{"formula": "Sr4Mg3", "sg": "P6/mmm", "xc": "r²SCAN", "field gradient Vzz (Mg) [×10²¹ V/m²]": -0.63, "field gradient's asymmetry (Mg)": 0.61, "quadrupole coupling size (Mg) [MHz]": 3.04, "highest NQR line (Mg) [MHz]": 0.856}